At the r2SCAN+U level, Ba$_2$NiTeO$_6$ (P$\bar{3}$m1) shows a largest atomic moment of 1.74 μB, a magnetisation of 0.00 T and a lead of parallel spins over the best other order of -12 meV per magnetic atom.
According to r2SCAN+U, ludwigite-type Cu$_2$FeO$_2$(BO$_3$) has a largest atomic moment of 4.01 μB and a magnetisation of 0.00 T.
According to r2SCAN, Gd$_2$Au$_4$O$_9$ (P4$_2$/mnm) (remark: the magnetic order is undecided) has a largest atomic moment of 6.87 μB, a magnetisation of 0.00 T and a lead of parallel spins over the best other order of -1 meV per magnetic atom.
According to r2SCAN+U, Ca$_2$AgNi$_2$V$_2$O$_8$(AsO$_4$) (I4$_1$/acd) (remark: the magnetic order is undecided) has a largest atomic moment of 1.70 μB, a magnetisation of 0.20 T and a lead of parallel spins over the best other order of 0.0 meV per magnetic atom.
According to r2SCAN, Ba$_6$Gd$_2$Te$_3$O$_{18}$ (Immm) (remark: the magnetic order is undecided) has a largest atomic moment of 6.83 μB, a magnetisation of 0.00 T and a lead of parallel spins over the best other order of 0.0 meV per magnetic atom.
According to r2SCAN+U+rVV10, AlMoF$_6$ (P2$_1$/c) (remark: the magnetic order is undecided) has a largest atomic moment of 1.77 μB, a magnetisation of 0.36 T and a lead of parallel spins over the best other order of 0.0 meV per magnetic atom.
At the r2SCAN level, Ti$_2$VTc (Fm$\bar{3}$m) shows a largest atomic moment of 2.06 μB, a magnetisation of 0.00 T, a size of the spin polarisation at Fermi level of 0.00 % and a lead of parallel spins over the best other order of -41 meV per magnetic atom.
At the r2SCAN level, La$_2$Co$_3$Al$_9$ (Cmcm) (remark: the magnetic order is undecided) shows a largest atomic moment of 0.21 μB, a magnetisation of 0.03 T, a size of the spin polarisation at Fermi level of 21 % and a lead of parallel spins over the best other order of 2 meV per magnetic atom.
According to revTPSS, CrVN2 (P-3m1) has a largest atomic moment of 0.85 μB, a magnetisation of 0.00 T, a size of the spin polarisation at Fermi level of 0.00 % and a lead of parallel spins over the best other order of -32 meV per magnetic atom.
According to PBEsol, ScFeCo$_4$ZnGa (I4$_1$md) has a largest atomic moment of 2.55 μB, a magnetisation of 0.53 T, a size of the spin polarisation at Fermi level of 26 % and a lead of parallel spins over the best other order of 19 meV per magnetic atom.
At the r2SCAN level, BaPdF$_5$ (C2/c) shows a largest atomic moment of 0.45 μB, a magnetisation of 0.00 T and a lead of parallel spins over the best other order of -68 meV per magnetic atom.
According to r2SCAN, CoPt2 (I4/mmm) has a largest atomic moment of 2.26 μB, a magnetisation of 0.76 T, a size of the spin polarisation at Fermi level of 45 % and a lead of parallel spins over the best other order of 39 meV per magnetic atom.
According to r2SCAN, CoNi$_2$ (I4/mmm) has a largest atomic moment of 2.00 μB, a magnetisation of 1.20 T, a size of the spin polarisation at Fermi level of 64 % and a lead of parallel spins over the best other order of 57 meV per magnetic atom.
At the r2SCAN level, Li$_2$NbMoO$_6$ (R3) (remark: the magnetic order is undecided) shows a largest atomic moment of 0.46 μB, a magnetisation of 0.11 T, a size of the spin polarisation at Fermi level of 100 % and a lead of parallel spins over the best other order of 2 meV per magnetic atom.
According to r2SCAN, manganese silicon nitride (P4$_1$2$_1$2) has a largest atomic moment of 3.88 μB, a magnetisation of 0.00 T and a lead of parallel spins over the best other order of -231 meV per magnetic atom.
According to r2SCAN, Sc$_3$ON (R$\bar{3}$) (remark: the magnetic order is undecided) has a largest atomic moment of 0.19 μB, a magnetisation of 0.24 T, a size of the spin polarisation at Fermi level of 13 % and a lead of parallel spins over the best other order of 0.0 meV per magnetic atom.
According to r2SCAN+U, RbNiO$_2$ (Pbca) has a largest atomic moment of 1.80 μB, a magnetisation of 0.00 T and a lead of parallel spins over the best other order of -223 meV per magnetic atom.
At the r2SCAN+U level, Cr$_4$Ti$_5$GeO$_{18}$ (P1) (remark: the magnetic order is undecided) shows a largest atomic moment of 2.39 μB, a magnetisation of 0.25 T and a lead of parallel spins over the best other order of -6 meV per magnetic atom.
At the r2SCAN level, PbCu$_3$Ti$_2$O$_7$ (P6$_3$/mcm) shows a largest atomic moment of 0.24 μB, a magnetisation of 0.07 T and a lead of parallel spins over the best other order of 12 meV per magnetic atom.
At the r2SCAN+U level, LiNiCr(PO4)2 (Pmma) shows a largest atomic moment of 2.38 μB, a magnetisation of 0.00 T and a lead of parallel spins over the best other order of -3 meV per magnetic atom.
At the r2SCAN+U level, TlCuF6 (R-3) shows a largest atomic moment of 1.23 μB, a magnetisation of 0.00 T and a lead of parallel spins over the best other order of -4 meV per magnetic atom.
According to r2SCAN, V$_5$Se$_2$S$_6$ (C2/m) has a largest atomic moment of 1.80 μB, a magnetisation of 0.44 T and a lead of parallel spins over the best other order of 6 meV per magnetic atom.
At the r2SCAN level, Ba$_3$Ir$_2$O$_9$ (R$\bar{3}$c) shows a largest atomic moment of 0.95 μB, a magnetisation of 0.00 T and a lead of parallel spins over the best other order of -80 meV per magnetic atom.
At the r2SCAN level, HfMnFe2Co4 (P4/mmm) shows a largest atomic moment of 3.49 μB, a magnetisation of 1.73 T, a size of the spin polarisation at Fermi level of 67 % and a lead of parallel spins over the best other order of 100 meV per magnetic atom.